Simulation summary

With HSE06 on r²SCAN geometries, we obtain for an O atom (bonded to 4 In at 2.12 to 2.27 Å) in amorphous In2O3 (sample 1, generated by quenching, no defect introduced) (remark: such values missed their lab check; a learned potential made the glass) an oxygen-17 quadrupolar coupling C_Q of 2.59 MHz. Calculations on an O atom (bonded to 2 In and 2 Zn; 3.53 Å from the defect) at interstitial H (charge +1; as a hydroxyl; nearest metals In at 2.6 Å, Ga at 2.7 Å, Zn at 2.7 Å, Zn at 2.8 Å and Ga at 3.0 Å) in amorphous InGaZnO4 with r2SCAN (remark: such values missed their lab check; a learned potential made the glass) yield an oxygen-17 quadrupolar coupling C_Q of 1.81 MHz and an electric-field-gradient (EFG) asymmetry η of 0.52. Calculations on an O atom (bonded to 4 In at 2.11 to 2.22 Å) in amorphous indium-zinc oxide (2:1 In:Zn) (sample 2, generated by quenching, no defect introduced) with r²SCAN with semicore states (remark: such values missed their lab check; a learned potential made the glass) yield an oxygen-17 quadrupolar coupling C_Q of -2.37 MHz. Calculations on an O atom (bonded to 4 Zn at 1.94 to 2.27 Å) in amorphous oxide with a metal composition of In:Ga:Zn = 1:1:4 (sample 3, generated by quenching, no defect introduced) with LAK on r²SCAN geometries (remark: such values missed their lab check; a learned potential made the glass; the sign means little, as η is near 1) yield an oxygen-17 quadrupolar coupling C_Q of -2.14 MHz. Calculations on an O atom (bonded to 4 In; 2.72 Å from the defect) at interstitial H (charge -1; as H on metal; nearest metals Zn at 1.6 Å, In at 2.0 Å, In at 2.4 Å, Zn at 2.8 Å and Ga at 3.7 Å) in amorphous oxide with a metal composition of In:Ga:Zn = 2:1:1 with LAK on r²SCAN geometries (remark: such values missed their lab check; a learned potential made the glass; usually not the lowest form at this charge; includes a lasting rearrangement of the glass) yield an oxygen-17 quadrupolar coupling C_Q of 1.67 MHz. Calculations on an O atom (bonded to 3 In and 1 Zn; to 2 In and 1 Zn without the defect; 3.92 Å from the defect) at interstitial H (charge -1; as a hydroxyl; nearest metals Zn at 2.4 Å, In at 2.6 Å, In at 2.7 Å, In at 2.7 Å and In at 2.8 Å) in amorphous oxide with a metal composition of In:Ga:Zn = 5:1:3 with r2SCAN (remark: such values missed their lab check; a learned potential made the glass; it may ionize in a larger cell; metals trap two of the electrons, and in HSE06 such forms are almost never as stable as charge +1; the sign means little, as η is near 1) yield an oxygen-17 quadrupolar coupling C_Q of 1.91 MHz and an electric-field-gradient (EFG) asymmetry η of 0.97. Calculations on an O atom (bonded to 1 In, 1 Ga and 2 Zn at 1.84 to 2.15 Å) in amorphous oxide with a metal composition of In:Ga:Zn = 3:1:1 (sample 2, generated by quenching, no defect introduced) with LAK on r²SCAN geometries (remark: such values missed their lab check; a learned potential made the glass; the sign means little, as η is near 1) yield an oxygen-17 quadrupolar coupling C_Q of -2.46 MHz. With r²SCAN with semicore states, we obtain for an O atom (bonded to 2 In and 2 Zn at 1.88 to 2.41 Å) in amorphous oxide with a metal composition of In:Ga:Zn = 1:1:2 (sample 5, generated by quenching, no defect introduced) (remark: such values missed their lab check; a learned potential made the glass) an oxygen-17 quadrupolar coupling C_Q of -2.36 MHz. Calculations on an O atom (bonded to 1 Ga and 3 Zn; 3.32 Å from the defect) at an O vacancy (charge 0; the missing O was bonded to 1 Ga and 2 Zn; nearest metals Zn at 1.3 Å, Ga at 1.8 Å, Zn at 2.8 Å, Ga at 3.0 Å and Zn at 3.1 Å) in amorphous gallium-zinc oxide (2:1 Ga:Zn) with HSE06 on r²SCAN geometries (remark: such values missed their lab check; a learned potential made the glass; includes a lasting rearrangement of the glass) yield an oxygen-17 quadrupolar coupling C_Q of 1.52 MHz. Calculations on an O atom (bonded to 1 In, 2 Ga and 1 Zn; 3.89 Å from the defect) at interstitial H (charge -1; as a hydroxyl; nearest metals Zn at 2.5 Å, In at 2.7 Å, In at 2.8 Å, Ga at 2.9 Å and Zn at 2.9 Å) in amorphous oxide with a metal composition of In:Ga:Zn = 2:2:1 with HSE06 on r²SCAN geometries (remark: such values missed their lab check; a learned potential made the glass; it may ionize in a larger cell; metals trap two of the electrons, and in HSE06 such forms are almost never as stable as charge +1; includes a lasting rearrangement of the glass) yield an oxygen-17 quadrupolar coupling C_Q of -1.46 MHz. With HSE06 on r²SCAN geometries, we obtain for an O atom (bonded to 2 In and 2 Ga at 1.86 to 2.39 Å) in amorphous In-Ga oxide (In:Ga = 2:1) (defect-free, quenched sample 1) (remark: such values missed their lab check; a learned potential made the glass) an oxygen-17 quadrupolar coupling C_Q of 3.44 MHz. Calculations on an O atom (bonded to 3 In and 1 Zn at 1.96 to 2.41 Å) in amorphous In-Ga-Zn oxide (In:Ga:Zn = 4:2:3) (defect-free, quenched sample 6) with HSE06 on r²SCAN geometries (remark: such values missed their lab check; a learned potential made the glass) yield an oxygen-17 quadrupolar coupling C_Q of 2.74 MHz. With HSE06 on r²SCAN geometries, we obtain for an O atom (bonded to 1 Ga and 3 Zn; 3.17 Å from the defect) at interstitial H (charge -1; as a hydroxyl; nearest metals Ga at 2.3 Å, Zn at 2.5 Å, Ga at 2.8 Å, Zn at 2.8 Å and Ga at 2.9 Å) in amorphous oxide with a metal composition of In:Ga:Zn = 1:3:2 (remark: such values missed their lab check; a learned potential made the glass; metals trap two of the electrons, and in HSE06 such forms are almost never as stable as charge +1) an oxygen-17 quadrupolar coupling C_Q of 2.36 MHz. With r2SCAN, we obtain for an O atom (bonded to 3 Ga; 3.09 Å from the defect) at interstitial H (charge -1; as a hydroxyl; nearest metals Ga at 2.3 Å, Ga at 2.6 Å, Ga at 2.7 Å, In at 2.8 Å and Ga at 3.1 Å) in amorphous indium-gallium oxide (1:2 In:Ga) (remark: such values missed their lab check; a learned potential made the glass; metals trap two of the electrons, and in HSE06 such forms are almost never as stable as charge +1; includes a lasting rearrangement of the glass) an oxygen-17 quadrupolar coupling C_Q of 4.12 MHz and an electric-field-gradient (EFG) asymmetry η of 0.35. With LAK on r²SCAN geometries, we obtain for an O atom (bonded to 1 In and 3 Zn at 1.94 to 2.12 Å) (the 3rd highest in coupling of 3 such) in amorphous indium-zinc oxide (1:2 In:Zn) (sample 1, generated by quenching, no defect introduced) (remark: such values missed their lab check; a learned potential made the glass) an oxygen-17 quadrupolar coupling C_Q of -2.00 MHz. With r2SCAN, we obtain for an O atom (bonded to 3 In; 2.57 Å from the defect) at an O vacancy (charge 0; the missing O was bonded to 4 In; nearest metals In at 1.7 Å, In at 2.2 Å, In at 2.3 Å, In at 2.6 Å and Zn at 3.1 Å) in amorphous indium-zinc oxide (1:1 In:Zn) (remark: such values missed their lab check; a learned potential made the glass; includes a lasting rearrangement of the glass) an oxygen-17 quadrupolar coupling C_Q of 4.93 MHz and an electric-field-gradient (EFG) asymmetry η of 0.12. With LAK on r²SCAN geometries, we obtain for an O atom (bonded to 1 Ga and 3 Zn; 3.47 Å from the defect) at an O vacancy holding one H (charge +1; as H on metal; the missing O was bonded to 1 In, 1 Ga and 2 Zn; nearest metals Ga at 1.9 Å, Zn at 2.0 Å, Zn at 2.4 Å, In at 2.8 Å and Zn at 3.6 Å) in amorphous oxide with a metal composition of In:Ga:Zn = 1:3:6 (remark: such values missed their lab check; a learned potential made the glass) an oxygen-17 quadrupolar coupling C_Q of 3.12 MHz. With r2SCAN, we obtain for an O atom (bonded to 1 In and 3 Zn; to 3 Zn without the defect; 3.70 Å from the defect) at interstitial H (charge +1; as a hydroxyl; nearest metals Zn at 2.5 Å, In at 2.6 Å, In at 2.7 Å, In at 3.1 Å and Ga at 3.2 Å) in amorphous oxide with a metal composition of In:Ga:Zn = 5:1:6 (remark: such values missed their lab check; a learned potential made the glass) an oxygen-17 quadrupolar coupling C_Q of 2.02 MHz and an electric-field-gradient (EFG) asymmetry η of 0.26. Calculations on an O atom (bonded to 1 In and 2 Ga at 1.90 to 2.24 Å) in amorphous indium-gallium oxide (1:1 In:Ga) (sample 1, generated by quenching, no defect introduced) with r²SCAN with semicore states (remark: such values missed their lab check; a learned potential made the glass) yield an oxygen-17 quadrupolar coupling C_Q of 5.87 MHz. Calculations on an O atom (bonded to 3 In; 3.85 Å from the defect) at an O vacancy (charge +2; the missing O was bonded to 4 In and 1 Ga; nearest metals Ga at 2.2 Å, In at 2.2 Å, In at 2.4 Å, In at 2.5 Å and In at 2.6 Å) in amorphous indium-gallium oxide (3:1 In:Ga) with r2SCAN (remark: such values missed their lab check; a learned potential made the glass; includes a lasting rearrangement of the glass) yield an oxygen-17 quadrupolar coupling C_Q of -3.19 MHz and an electric-field-gradient (EFG) asymmetry η of 0.71. Calculations on an O atom (bonded to 1 Ga and 3 Zn; 3.50 Å from the defect) at an O vacancy (charge +2; the missing O was bonded to 1 Ga and 3 Zn; nearest metals Zn at 2.0 Å, Zn at 2.3 Å, Zn at 2.5 Å, Ga at 3.2 Å and Ga at 3.2 Å) in amorphous gallium-zinc oxide (1:1 Ga:Zn) with LAK on r²SCAN geometries (remark: such values missed their lab check; a learned potential made the glass; includes a lasting rearrangement of the glass; the sign means little, as η is near 1) yield an oxygen-17 quadrupolar coupling C_Q of -1.11 MHz. Calculations on an O atom (bonded to 2 In and 2 Zn; 3.39 Å from the defect) at an O vacancy holding two H (charge +2; as one H on metal and a hydroxyl; the missing O was bonded to 1 In and 3 Zn; nearest metals Zn at 1.9 Å, Zn at 1.9 Å, In at 2.4 Å, Zn at 2.5 Å and Zn at 3.0 Å) in amorphous indium-zinc oxide (1:3 In:Zn) with LAK on r²SCAN geometries (remark: such values missed their lab check; a learned potential made the glass; the sign means little, as η is near 1) yield an oxygen-17 quadrupolar coupling C_Q of 2.01 MHz. With r2SCAN, we obtain for an O atom (bonded to 2 In and 1 Zn; to 3 In and 1 Zn without the defect; 3.02 Å from the defect) at interstitial H (charge -1; as a hydroxyl; nearest metals In at 2.6 Å, In at 2.6 Å, Ga at 2.7 Å, Zn at 2.8 Å and In at 3.1 Å) in amorphous oxide with a metal composition of In:Ga:Zn = 3:1:2 (remark: such values missed their lab check; a learned potential made the glass; it may ionize in a larger cell; metals trap two of the electrons, and in HSE06 such forms are almost never as stable as charge +1) an oxygen-17 quadrupolar coupling C_Q of 3.16 MHz and an electric-field-gradient (EFG) asymmetry η of 0.36. Calculations on an O atom (bonded to 3 Ga at 1.86 to 1.89 Å) (the 2nd highest in coupling of 3 such) in amorphous Ga2O3 (sample 1, generated by quenching, no defect introduced) with r²SCAN with semicore states (remark: such values missed their lab check; a learned potential made the glass) yield an oxygen-17 quadrupolar coupling C_Q of 5.99 MHz.